[DFT-r2SCAN] orthorhombic Ca₄CuPt₃ (Pmm2, #25): nearest neighbours (Pt–Cu) = 2.53 Å, nearest neighbours (Pt–Pt) = 2.76 Å, nearest neighbours (Ca–Pt) = 2.92 Å
[r²SCAN+U+rVV10] monoclinic Al₂Cl₈Co (C2/c, #15): nearest neighbours (Al–Cl) = 2.09 Å, nearest neighbours (Co–Cl) = 2.45 Å
[DFT-r2SCAN] orthorhombic AsKO₃ (Pbcn, #60): nearest neighbours (As–O) = 1.63 Å, nearest neighbours (K–O) = 2.76 Å
[DFT-r2SCAN] Ta4NbW3 (Pmmm): nearest neighbours (Ta–W) = 2.77 Å, nearest neighbours (Ta–Nb) = 2.81 Å
[DFT-r2SCAN] cubic Cr₄GaMo (F4̄3m, #216): nearest neighbours (Cr–Cr) = 2.37 Å, nearest neighbours (Cr–Ga) = 2.78 Å, nearest neighbours (Mo–Cr) = 2.78 Å
[DFT-r2SCAN] ZrNiIr (P63/mmc): nearest neighbours (Zr–Ni) = 2.51 Å, nearest neighbours (Ir–Ir) = 2.73 Å
[DFT-r2SCAN] CePd2Ga (Pnma): nearest neighbours (Pd–Ga) = 2.56 Å, nearest neighbours (Ce–Pd) = 3.06 Å
[DFT-r2SCAN] monoclinic ClO₈P₂U (C2/m, #12): nearest neighbours (P–O) = 1.52 Å, nearest neighbours (O–Cl) = 1.94 Å, nearest neighbours (U–O) = 2.14 Å
[DFT-r2SCAN] monoclinic K₃S₆TiY₂ (C2/m, #12): nearest neighbours (Ti–S) = 2.54 Å, nearest neighbours (Y–S) = 2.74 Å, nearest neighbours (K–S) = 3.12 Å
[DFT-r2SCAN] MgPd2Au8 (Immm): nearest neighbours (Pd–Au) = 2.74 Å, nearest neighbours (Mg–Au) = 2.77 Å, nearest neighbours (Au–Au) = 2.86 Å
[DFT-r2SCAN] tetragonal BiSn₃Sr₂Zn₄ (P4̄m2, #115): nearest neighbours (Zn–Sn) = 2.60 Å, nearest neighbours (Zn–Bi) = 2.84 Å, nearest neighbours (Sr–Zn) = 3.55 Å
[r²SCAN+rVV10] rhombohedral CaSb₂Sc (R3̄m, #166): nearest neighbours (Sc–Sb) = 2.94 Å, nearest neighbours (Ca–Sb) = 3.17 Å